Formula, Symmetry, Method, Magnetic moment [μB/atom]
SSbU, "P4/nmm, tetragonal", DFT (LDA), 0.82